DFT results

PET-MAD-S 1.6 (machine-learned potential) gives SnSi₇ in P3m1, #156 ((0001) biaxial strain, ε = -2%) an energy relative to the unstrained cell of 9.838 meV/atom and a mean in-plane stress, positive in tension of -3.742 GPa.
MACE-MPA-0 (machine-learned potential) predicts that Ru₅Ir in P6̄m2, #187 (+2.4% [11̄00] uniaxial strain, lateral dimensions fixed) has an energy relative to the unstrained cell of 16.22 meV/atom and a uniaxial stress, positive in tension of 14.93 GPa.
PBEsol predicts that Pb₆ZnSe₇ in R3̄m, #166 (+3.6% [0001] uniaxial strain) has an energy relative to the unstrained cell of 5.158 meV/atom and a uniaxial stress, positive in tension of 1.761 GPa.
bond-order (force field) predicts that zinc-blende CdTe in F-43m (+2% biaxial strain in the (111) plane) has an energy relative to the unstrained cell of 5.782 meV/atom and a mean in-plane stress, positive in tension of 1.339 GPa.
EAM (force field) gives L10 AuCu in P4/mmm (+2% biaxial strain in the (001) plane, other dimensions held) (remark: doubtful: it relaxed to a cell whose proportions differ from the given one's by over 8%) an energy relative to the unstrained cell of 10.13 meV/atom and a mean in-plane stress, positive in tension of 5.441 GPa.
PET-OMat-S (machine-learned potential) gives Al4ZrC4 in P-3m1 (+3% shear strain between [11-20] and [0001]) an energy relative to the unstrained cell of 4.025 meV/atom and a shear stress of 3.582 GPa.
PET-OMAD-S (machine-learned potential) predicts that CoNiB2 in P21/m (-2.4% uniaxial strain along [001]) has an energy relative to the unstrained cell of 4.429 meV/atom and a uniaxial stress, positive in tension of -7.873 GPa.
LDA gives PSe in P3̄m1, #164 (+0.75% [112̄0] uniaxial strain) an energy relative to the unstrained cell of 0.387 meV/atom and a uniaxial stress, positive in tension of 0.863 GPa.
MACE-MPA-0 (machine-learned potential) gives BaSrRu₂O₆ in P4/mmm, #123 (under biaxial strain of -1.5% in the (100) plane, other dimensions fixed) an energy relative to the unstrained cell of 6.979 meV/atom and a mean in-plane stress, positive in tension of -5.987 GPa.
LDA predicts that In₂GaAlSbAs₃ in Cm, #8 (-4.5% [100] uniaxial strain) has an energy relative to the unstrained cell of 16.42 meV/atom and a uniaxial stress, positive in tension of -4.339 GPa.
PET-MAD-S 1.6 (machine-learned potential) gives PdZnAl₆ in Pmmm, #47 (-1% [100] uniaxial strain) an energy relative to the unstrained cell of 0.433 meV/atom and a uniaxial stress, positive in tension of -0.939 GPa.
GFN1-xTB (tight binding) predicts that Ga3PAs2 in P3m1 (+1.5% biaxial strain in the (0001) plane, other dimensions held) has an energy relative to the unstrained cell of 4.687 meV/atom and a mean in-plane stress, positive in tension of 2.055 GPa.
PET-MAD-S 1.6 (machine-learned potential) gives BaSrHgAs₂ in P3m1, #156 (+4.5% [11̄00] uniaxial strain, lateral dimensions fixed) an energy relative to the unstrained cell of 12.23 meV/atom and a uniaxial stress, positive in tension of 2.649 GPa.
optB88-vdW gives cubic perovskite LiBaF₃ (sheared by +3% between the [110] and [001] axes) an energy relative to the unstrained cell of 2.012 meV/atom and a shear stress of 1.580 GPa.
PBE+D3(BJ) gives MgZnTe₂ in P3m1, #156 ((0001) biaxial strain, ε = -1.6%) an energy relative to the unstrained cell of 4.437 meV/atom and a mean in-plane stress, positive in tension of -1.335 GPa.
PBEsol gives Zr₃TiPt₄Si₄ in Pm, #6 (under biaxial strain of +2% in the (001) plane, other dimensions fixed) an energy relative to the unstrained cell of 16.81 meV/atom and a mean in-plane stress, positive in tension of 8.171 GPa.
SevenNet-l3i5 (machine-learned potential) predicts that Ta₃NbN₄O₄ in Cm, #8 (under biaxial strain of -3% in the (100) plane, other dimensions fixed) has an energy relative to the unstrained cell of 37.96 meV/atom and a mean in-plane stress, positive in tension of -15.33 GPa.
rev-vdW-DF2 gives Sc₂Ge₂Te₅ in P3̄m1, #164 ((112̄0) biaxial strain, ε = -1%) an energy relative to the unstrained cell of 1.532 meV/atom and a mean in-plane stress, positive in tension of -0.826 GPa.
PET-OMAD-S (machine-learned potential) predicts that Al₃P₂As in P3m1, #156 ((0001) biaxial strain, ε = -3.6%) has an energy relative to the unstrained cell of 30.36 meV/atom and a mean in-plane stress, positive in tension of -6.624 GPa.
r2SCAN predicts that diamond (C) (-1% [110] uniaxial strain) has an energy relative to the unstrained cell of 2.138 meV/atom and a uniaxial stress, positive in tension of -12.28 GPa.
PBE gives BaGe in Cmcm (+1% uniaxial strain along [001]) (remark: doubtful: it includes the strain energy of another functional's geometry) an energy relative to the unstrained cell of -2.022 meV/atom.
PBE+D3(BJ)+SOC predicts that zincblende InAs (+1% [001] uniaxial strain) has an energy relative to the unstrained cell of 0.392 meV/atom and a uniaxial stress, positive in tension of 0.445 GPa.
SevenNet-l3i5 (machine-learned potential) gives Sr₂HfZrO₆ in P4/mcc, #124 ((001) biaxial strain, ε = +0.75%) an energy relative to the unstrained cell of 1.377 meV/atom and a mean in-plane stress, positive in tension of 2.057 GPa.
PBEsol gives Hf₂ZrGeSi₂N₈ in C2, #5 (-1% [010] uniaxial strain) an energy relative to the unstrained cell of 0.680 meV/atom and a uniaxial stress, positive in tension of -1.752 GPa.